First-principles data

C<sub>15</sub>H<sub>7</sub>F<sub>3</sub>N<sub>2</sub>OS (space group P-1) was studied in DFT-HSE06, where its computed band gap equals 3.70 eV.

ordered Zr<sub>0.5</sub>Ti<sub>1.5</sub>C (space group P-3m1) was studied in DFT-r2SCAN, where its magnetisation equals 0.057 T and its spin polarisation at Fermi level equals 8 %.

rubidium thallium chromium fluoride (Rb<sub>2</sub>TlCrF<sub>6</sub>) (space group Fm-3m) was studied in r²SCAN+U, where its energy of formation equals -2.87 eV/atom.

intermetallic MgMoPt<sub>2</sub> (space group P4/mmm) was studied in DFT-r2SCAN, where its resistivity times mean free path along worst axis equals 12.6 ×10⁻¹⁶ Ω m².

Rb4Au2SbP (space group Amm2) was studied in r²SCAN+rVV10, where its bulk over shear modulus equals 2.74, its longitudinal sound speed equals 2.39 km/s, its transverse sound speed equals 1.19 km/s, its mean sound speed equals 1.33 km/s, its Debye temperature equals 123 K and its minimum lattice thermal conductivity equals 0.25 W/(m K).

Na<sub>3</sub>EuC<sub>3</sub>O<sub>9</sub> (space group Ama2) was studied in DFT-r2SCAN, where its mean Bader charge (Na) equals 0.90 e, its mean Bader charge (Eu) equals 2.15 e, its mean Bader charge (C) equals 2.36 e and its mean Bader charge (O) equals -1.33 e.

Within DFT-r2SCAN, magnesium palladium silicide (Mg<sub>2</sub>PdSi) (space group R3m) is found to have a volume of 17.6 Å³/atom.

Within r²SCAN+U+rVV10, Li2MnSnCl8 (space group P2/m) is found to have an electron density of states mass of 0.94 m_e, an effective density of conduction states at 300 K of 2.3e+19 per cm³, a distance to the next conduction band of its spin of 0.57 eV, a hole mass of 16 m_e, a hole density of states mass of 14 m_e and an effective density of valence states at 300 K of 1.3e+21 per cm³.

intermetallic Pd<sub>3</sub>Pt<sub>2</sub>In<sub>2</sub> (space group C2/m) was studied in DFT-r2SCAN, where its field gradient Vzz (In) equals 5.02 ×10²¹ V/m², its field gradient's asymmetry (In) equals 0.13, its quadrupole coupling size (In) equals 93.7 MHz and its highest NQR line (In) equals 15.6 MHz.

GeB<sub>3</sub> (space group Imma) was studied in DFT-r2SCAN, where its distance to the next valence band equals 0.00 eV.

Within r²SCAN+rVV10, (H<sub>3</sub>O)Na<sub>3</sub>(UO<sub>2</sub>)<sub>2</sub>(SeO<sub>3</sub>)<sub>4</sub>·H<sub>2</sub>O (space group P-1) is found to have a mean Bader charge (Na) of 0.90 e, a mean Bader charge (U) of 3.07 e, a mean Bader charge (H) of 0.65 e, a mean Bader charge (Se) of 2.08 e and a mean Bader charge (O) of -1.13 e.

C<sub>13</sub>H<sub>9</sub>Fe<sub>2</sub>NO<sub>6</sub>S (space group P-1) was studied in r²SCAN+rVV10, where its electron density of states mass equals 8.4 m_e, its effective density of conduction states at 300 K equals 6.1e+20 per cm³, its distance to the next conduction band equals 0.00 eV, its hole density of states mass equals 20 m_e, its effective density of valence states at 300 K equals 2.2e+21 per cm³ and its distance to the next valence band equals 0.03 eV.

V5Cr4Co (space group P4/mmm) was studied in DFT-r2SCAN, where its bulk modulus equals 152 GPa.

intermetallic BaScMgPt<sub>2</sub> (space group I-4m2) was studied in DFT-r2SCAN, where its computed band gap with spin-orbit coupling equals 0.00 eV.

BaSb<sub>2</sub>As (space group C2/m) was studied in r²SCAN+rVV10, where its resistivity times mean free path along worst axis equals 244 ×10⁻¹⁶ Ω m².

Within DFT-HSE06, potassium yttrium plutonium sulfide (K<sub>3</sub>Y<sub>2</sub>PuS<sub>6</sub>) (space group C2/m) is found to have a computed least direct gap of 2.79 eV.